Calculated properties

tetragonal Zn2Ru3Ta in #123 by PBEsol → theoretical Eg 0.0 eV
orthorhombic YNaSeTe in #24, +1.6% biaxial strain in (001), no Poisson relaxation by HSE06 → theoretical Eg 3.0 eV